When a Zn atom (bonded to 4 O; 1.80 Å from the defect) at an O vacancy (charge +2; the missing O was bonded to 1 In, 1 Ga and 2 Zn; nearest metals Zn at 1.8 Å, Zn at 1.8 Å, Ga at 2.7 Å, In at 3.0 Å and Zn at 3.0 Å) in melt-quenched amorphous InGaZnO4 (quench rate 3 K/ps) is calculated with HSE06 on r²SCAN geometries (remark: such values missed their lab check; a learned potential made the glass; includes a lasting rearrangement of the glass), the quadrupole coupling C_Q of ⁶⁷Zn is 15.9 MHz.